* diffusion of the pair of substitutional As and a vacancy on Si sites along the (011) twin boundary in MnP-type NiSi: GGA-PBEsol (remark: not checked against measurements) point-defect segregation energy from bulk NiSi (negative if exothermic) -0.26 eV